DFT results

formula	case	method	remark	(+1/0) charge transition level above the VBM of Al₀.₂₅Ga₀.₇₅N [eV]
N vacancy near the interface of Si₃N₄ on the polar faces of Al₀.₂₅Ga₀.₇₅N	a-Si₃N₄/Al₀.₂₅Ga₀.₇₅N(0001̄) N-face, interface 2, 5.3 Å into the a-Si₃N₄, site bonded to 3 Si	TASK	one site in one model; one charge is only metastable; includes a wider rearrangement of the stack; a lower state of another sort isn't counted; the same calculation in HSE06 missed its lab check	3.99
Ga dangling bond (backed by three N) with Si in place of the Ga near the interface of Al2O3 on Al0.25Ga0.75N(0001)	0.8 Å from the Al₂O₃/Ga-face Al₀.₂₅Ga₀.₇₅N(0001) interface (interface 1), on the Al₀.₂₅Ga₀.₇₅N side	DFT-HSE06	one site in one model; this method missed its lab check	2.68